antiperovskite Ce3AlN [Pm-3m] / r2SCAN meta-GGA / ρ_calc: 6.39 g/cm^3 / E_hull (compound itself excluded from the hull): -25 meV/atom / cohesive energy Ec: 4.94 eV atom⁻¹ / electronic density of states at the Fermi level N(EF): 0.87 per eV per atom
NdMg₅Bi₄ [P-3m1] / r2SCAN meta-GGA / ρ_calc: 6.28 g/cm^3 / E_hull (compound itself excluded from the hull): 30 meV/atom / electronic density of states at the Fermi level N(EF): 0.27 per eV per atom
Cd₄OSe₃ [P-43m] / r2SCAN meta-GGA / ρ_calc: 5.81 g/cm^3 / E_hull (compound itself excluded from the hull): 89 meV/atom / cohesive energy Ec: 2.64 eV atom⁻¹
CeZrPd4Si4 [P4/mmm] / r2SCAN meta-GGA / ρ_calc: 7.62 g/cm^3 / E_hull (compound itself excluded from the hull): 29 meV/atom / cohesive energy Ec: 5.33 eV atom⁻¹ / electronic density of states at the Fermi level N(EF): 0.59 per eV per atom
Ag₃TeSe₄ [Cmmm] / GGA-PBEsol / ρ_calc: 7.50 g/cm^3 / E_hull (compound itself excluded from the hull): 14 meV/atom / electronic density of states at the Fermi level N(EF): 0.47 per eV per atom
AuScO₂ [P6₃/mmc] / r2SCAN meta-GGA / ρ_calc: 8.24 g/cm^3 / E_hull (compound itself excluded from the hull): 17 meV/atom / cohesive energy Ec: 5.71 eV atom⁻¹
zinc-blende MgSe [F-43m] / r2SCAN meta-GGA / ρ_calc: 3.27 g/cm^3 / E_hull (compound itself excluded from the hull): 5 meV/atom / cohesive energy Ec: 3.59 eV atom⁻¹ [lab value: MgSe (phase not stated): cohesive energy 662 kJ/mol (heats of formation); MgSe (rock salt, Fm-3m): density 4.21 g/cm³]
YZr₃N₄ [R-3m] / r2SCAN meta-GGA / ρ_calc: 6.90 g/cm^3 / E_hull (compound itself excluded from the hull): 13 meV/atom / cohesive energy Ec: 6.99 eV atom⁻¹ / electronic density of states at the Fermi level N(EF): 0.29 per eV per atom